Relaxed structures from a DFT study of C on Al's site in Al8SbAs7 (F-43m)

They can include metastable forms and reference structures, such as a clean host or a free molecule. Learned potentials proposed many of the starting structures, and made any amorphous part.

A periodic cell (Al31As28CSb4, charge +1), relaxed in HSE06:
64
Lattice="0 11.485 0 -11.485 0 0 0 0 11.485" pbc="T T T"
As -2.885 2.873 0.001
Sb -5.792 5.694 0.015
As -8.613 8.601 0.001
As -2.84 8.646 0.003
Sb -11.309 0.176 0.178
As -8.816 2.671 0.229
Al -4.312 1.433 1.437
Al -1.371 4.251 1.381
Al -10.053 7.175 1.437
Al -7.235 10.116 1.381
C -10.014 1.473 1.48
Al -4.256 7.229 1.494
Al -1.454 10.032 1.526
Al -7.296 4.189 1.554
As -8.813 0.228 2.67
As -11.257 2.674 2.671
As -2.832 5.695 2.844
As -5.791 8.653 2.844
As -2.884 0.002 2.875
As -5.713 2.883 2.88
As -8.603 5.773 2.879
As 0 8.603 2.875
Al -7.298 1.558 4.189
Al -9.927 4.189 4.189
Al -1.506 7.22 4.247
Al -4.267 9.981 4.247
Al -1.374 1.386 4.256
Al -4.288 4.319 4.317
Al -7.168 7.198 4.316
Al -10.1 10.111 4.256
Sb -5.799 0.015 5.689
As -2.833 2.849 5.695
Sb -11.473 5.686 5.689
As -5.742 5.745 5.739
As -2.875 8.612 5.748
As -8.637 8.653 5.696
As -8.599 2.886 5.775
As -0.004 11.482 5.757
Al -10.052 1.434 7.171
Al -4.256 1.484 7.226
Al -1.502 4.243 7.226
Al -7.165 4.322 7.2
Al -10.003 7.229 7.226
Al -4.315 7.171 7.173
Al -7.243 9.984 7.226
Al -1.439 10.047 7.186
As -8.615 0.007 8.604
As -2.839 0.005 8.647
As -5.786 2.844 8.648
As -11.479 2.871 8.604
As -8.641 5.701 8.648
As -2.871 5.749 8.612
As -11.481 8.647 8.647
As -5.737 8.615 8.611
Al -1.45 1.525 10.038
Al -4.264 4.246 9.98
Al -7.24 7.223 9.98
Al -1.436 7.184 10.049
Al -9.96 10.037 10.037
Al -4.302 10.049 10.049
Al -7.235 1.387 10.116
Al -10.099 4.251 10.116
As -5.728 0.001 11.481
As 0.001 5.758 11.481

A periodic cell (Al31As28CSb4, net moment 1 μB), relaxed in HSE06:
64
Lattice="0 11.485 0 -11.485 0 0 0 0 11.485" pbc="T T T"
As -2.874 2.879 -0.001
Sb -5.79 5.696 0.018
As -2.84 8.647 0.004
Sb -11.304 0.186 0.145
As -8.801 2.687 0.194
Al -4.307 1.436 1.427
Al -1.375 4.26 1.418
Al -10.051 7.18 1.428
Al -7.227 10.111 1.419
C -10.007 1.483 1.462
Al -7.305 4.182 1.54
Al -4.255 7.232 1.496
Al -1.433 10.053 1.496
As -8.761 0.194 2.662
As -11.292 2.725 2.661
As -2.844 5.714 2.849
As -5.771 8.643 2.849
As -2.869 0.011 2.867
As -5.717 2.878 2.877
As -8.609 5.77 2.877
As -11.476 8.618 2.868
Al -1.36 1.433 4.23
Al -7.294 1.516 4.177
Al -9.97 4.193 4.176
Al -1.498 7.233 4.239
Al -4.253 9.988 4.239
Al -10.052 10.126 4.23
Al -4.29 4.316 4.314
Al -7.17 7.197 4.314
As -11.48 0.006 5.726
Sb -5.78 0.015 5.698
As -2.839 2.848 5.701
As -8.605 2.883 5.744
Sb -11.472 5.706 5.697
As -5.744 5.743 5.74
As -8.639 8.646 5.702
As -2.865 8.621 5.747
Al -10.05 1.436 7.158
Al -4.259 1.49 7.235
Al -1.504 4.248 7.221
Al -7.174 4.313 7.189
Al -9.997 7.227 7.235
Al -4.311 7.176 7.169
Al -7.238 9.983 7.221
Al -1.424 10.063 7.176
As -8.614 0.005 8.595
As -2.84 0.01 8.637
As -11.481 2.873 8.595
As -2.872 5.753 8.612
As -11.477 8.648 8.637
As -5.734 8.615 8.612
As -5.792 2.847 8.651
As -8.639 5.695 8.651
Al -1.441 1.514 10.037
Al -4.263 4.245 9.983
Al -7.241 7.223 9.984
Al -1.432 7.189 10.05
Al -9.974 10.047 10.038
Al -4.298 10.055 10.05
Al -7.245 1.392 10.12
Al -10.094 4.243 10.119
As -0.004 5.755 11.483
As -8.608 8.613 11.483
As -5.733 11.482 11.483

A periodic cell (Al31As28CSb4, charge -1), relaxed in HSE06 with forces of up to 0.10 eV/Å left:
64
Lattice="0 11.485 0 -11.485 0 0 0 0 11.485" pbc="T T T"
As -2.874 2.87 0.014
Sb -5.792 5.694 0.038
As -0.016 5.732 0.011
As -8.616 8.612 0.014
As -2.848 8.637 0.013
As -5.754 11.47 0.011
Sb -11.305 0.181 0.141
As -8.79 2.695 0.157
Al -4.319 1.425 1.434
Al -10.061 7.167 1.433
C -10.011 1.474 1.49
Al -7.322 4.163 1.521
Al -1.407 4.269 1.466
Al -4.259 7.227 1.509
Al -7.216 10.078 1.467
Al -1.426 10.059 1.482
As -8.71 0.113 2.695
As -11.372 2.776 2.695
As -2.864 0.011 2.873
As -5.74 2.861 2.884
As -8.625 5.745 2.884
As -2.87 5.731 2.875
As -11.475 8.62 2.873
As -5.754 8.616 2.875
Al -7.296 1.46 4.184
Al -1.379 1.473 4.241
Al -10.026 4.189 4.185
Al -1.496 7.235 4.249
Al -4.25 9.99 4.249
Al -10.013 10.106 4.241
Al -4.311 4.304 4.321
Al -7.181 7.173 4.32
As -11.48 0.005 5.709
Sb -5.773 0 5.723
As -8.622 2.864 5.728
As -2.869 2.851 5.734
Sb 0 5.713 5.723
As -8.634 8.616 5.734
As -5.757 5.729 5.759
As -2.871 8.615 5.759
Al -10.06 1.426 7.162
Al -1.506 4.24 7.236
Al -7.195 4.29 7.193
Al -4.319 7.166 7.184
Al -7.246 9.979 7.237
Al -1.421 10.065 7.175
Al -4.266 1.474 7.256
Al -10.011 7.219 7.256
As -8.623 0 8.611
As -0.002 2.863 8.611
As -2.883 5.738 8.629
As -5.747 8.602 8.628
As -0.005 8.64 8.646
As -2.846 11.48 8.646
As -5.793 2.84 8.654
As -8.646 5.692 8.655
Al -4.276 4.234 10.006
Al -7.252 7.21 10.005
Al -7.257 1.408 10.131
Al -1.44 1.487 10.055
Al -10.078 4.229 10.131
Al -1.436 7.175 10.065
Al -9.999 10.046 10.055
Al -4.31 10.049 10.066

A periodic cell (Al31As28CSb4, charge +1), relaxed in DD-RSH-CAM:
64
Lattice="0 11.485 0 -11.485 0 0 0 0 11.485" pbc="T T T"
As -2.879 2.87 0.003
Sb -5.791 5.695 0.008
As -8.617 8.607 0.003
As -2.842 8.644 -0.001
Sb -11.31 0.176 0.181
As -8.817 2.669 0.234
Al -4.313 1.433 1.437
Al -1.371 4.252 1.387
Al -10.053 7.173 1.437
Al -7.234 10.115 1.387
C -10.016 1.47 1.478
Al -7.294 4.193 1.545
Al -4.26 7.226 1.488
Al -1.454 10.032 1.521
As -8.815 0.234 2.669
As -11.252 2.671 2.669
As -2.835 5.7 2.849
As -5.786 8.651 2.849
As -2.88 0.003 2.873
As -5.718 2.882 2.877
As -8.604 5.769 2.877
As -11.483 8.606 2.873
Al -7.293 1.549 4.192
Al -9.937 4.193 4.192
Al -1.501 7.221 4.248
Al -4.265 9.985 4.248
Al -1.375 1.391 4.256
Al -4.292 4.317 4.316
Al -7.169 7.194 4.316
Al -10.095 10.111 4.256
Sb -5.798 0.008 5.69
As -2.834 2.853 5.7
Sb -11.478 5.689 5.691
As -5.74 5.746 5.742
As -2.875 8.611 5.746
As -8.633 8.652 5.7
As -0.002 -0.001 5.753
As -8.604 2.883 5.767
Al -10.052 1.434 7.172
Al -4.261 1.48 7.224
Al -1.498 4.246 7.227
Al -7.168 4.318 7.194
Al -10.006 7.226 7.224
Al -4.313 7.173 7.174
Al -7.24 9.988 7.227
Al -1.438 10.048 7.182
As -8.616 0.007 8.607
As -2.841 0.002 8.645
As -11.479 2.87 8.607
As -5.781 2.852 8.647
As -8.634 5.705 8.647
As -2.873 5.747 8.61
As -5.739 8.613 8.61
As 0.001 8.645 8.645
Al -1.448 1.519 10.038
Al -4.26 4.247 9.987
Al -7.24 7.226 9.987
Al -1.436 7.179 10.049
Al -9.967 10.038 10.038
Al -4.307 10.05 10.049
Al -7.234 1.393 10.115
Al -10.094 4.252 10.115
As -5.732 0.003 11.483
As -11.483 5.754 11.482

A periodic cell (Al31As28CSb4, net moment 1 μB), relaxed in DD-RSH-CAM:
64
Lattice="0 11.485 0 -11.485 0 0 0 0 11.485" pbc="T T T"
As -2.869 2.876 0.001
Sb -5.789 5.699 0.017
As -8.61 8.618 0.002
Sb -11.302 0.186 0.151
As -8.804 2.684 0.197
Al -4.31 1.436 1.427
Al -1.375 4.261 1.423
Al -10.051 7.177 1.427
Al -7.226 10.111 1.424
C -10.008 1.482 1.462
Al -7.303 4.184 1.532
Al -4.256 7.23 1.494
Al -1.434 10.053 1.49
As -8.766 0.194 2.662
As -11.291 2.721 2.661
As -2.865 0.014 2.863
As -5.722 2.878 2.875
As -2.844 5.719 2.854
As -8.609 5.765 2.875
As -11.473 8.622 2.863
As -5.767 8.642 2.854
Al -1.365 1.439 4.234
Al -7.292 1.51 4.177
Al -9.976 4.194 4.176
Al -1.492 7.236 4.239
Al -4.251 9.995 4.239
Al -10.047 10.122 4.235
Al -4.294 4.317 4.312
Al -7.169 7.192 4.313
As -11.477 0.009 5.723
Sb -5.781 0.01 5.696
As -8.607 2.88 5.738
As -2.844 2.856 5.707
Sb -11.476 5.705 5.695
As -5.743 5.744 5.744
As -8.63 8.643 5.708
As -2.867 8.62 5.743
Al -10.05 1.437 7.158
Al -4.26 1.482 7.231
Al -7.177 4.31 7.187
Al -1.497 4.25 7.222
Al -10.005 7.226 7.231
Al -4.31 7.176 7.17
Al -7.237 9.989 7.223
Al -1.423 10.063 7.17
As -8.615 0.008 8.6
As -2.839 0.005 8.636
As -11.479 2.872 8.6
As -5.784 2.851 8.646
As -8.635 5.703 8.646
As -2.874 5.748 8.611
As -11.481 8.648 8.636
As -5.739 8.613 8.612
Al -1.439 1.508 10.039
Al -4.263 4.246 9.991
Al -7.241 7.224 9.991
Al -1.433 7.184 10.048
Al -9.979 10.048 10.04
Al -4.303 10.054 10.049
Al -7.242 1.4 10.119
Al -10.087 4.245 10.118
As -0.004 5.751 11.483
As -2.842 8.645 11.483
As -5.736 11.483 11.483

A periodic cell (Al31As28CSb4, charge -1), relaxed in DD-RSH-CAM with forces of up to 0.14 eV/Å left:
64
Lattice="0 11.485 0 -11.485 0 0 0 0 11.485" pbc="T T T"
As -2.873 2.869 0.015
Sb -5.793 5.693 0.039
As -0.015 5.731 0.01
As -8.616 8.613 0.015
As -2.848 8.637 0.012
As -5.754 11.47 0.01
Sb -11.302 0.184 0.143
As -8.793 2.693 0.16
Al -4.319 1.425 1.433
Al -10.061 7.167 1.433
C -10.012 1.474 1.493
Al -7.327 4.159 1.524
Al -1.405 4.268 1.465
Al -4.256 7.23 1.513
Al -7.218 10.081 1.465
Al -1.428 10.057 1.483
As -8.712 0.115 2.695
As -11.369 2.773 2.694
As -2.864 0.013 2.872
As -5.738 2.862 2.884
As -8.625 5.747 2.884
As -2.868 5.728 2.873
As -11.473 8.62 2.872
As -5.758 8.617 2.874
Al -7.3 1.466 4.181
Al -1.377 1.472 4.24
Al -10.02 4.185 4.181
Al -1.499 7.238 4.246
Al -4.247 9.987 4.245
Al -10.014 10.107 4.24
Al -4.311 4.304 4.321
Al -7.181 7.173 4.32
As -11.48 0.005 5.71
Sb -5.774 0.002 5.723
As -2.868 2.85 5.731
As -8.621 2.864 5.731
Sb -11.483 5.713 5.722
As -8.635 8.617 5.73
As -5.757 5.729 5.759
As -2.871 8.615 5.761
Al -10.06 1.426 7.163
Al -1.509 4.237 7.239
Al -7.195 4.291 7.194
Al -4.319 7.166 7.184
Al -7.249 9.976 7.24
Al -1.421 10.065 7.175
Al -4.263 1.478 7.259
Al -10.007 7.223 7.259
As -8.623 0.002 8.612
As 0 2.863 8.612
As -2.883 5.74 8.629
As -5.745 8.602 8.629
As -0.006 8.64 8.646
As -2.846 11.479 8.646
As -5.796 2.839 8.655
As -8.647 5.69 8.655
Al -4.273 4.23 10.002
Al -7.256 7.213 10.002
Al -7.259 1.409 10.133
Al -1.442 1.488 10.053
Al -10.077 4.226 10.133
Al -1.436 7.175 10.065
Al -9.998 10.044 10.053
Al -4.31 10.049 10.066
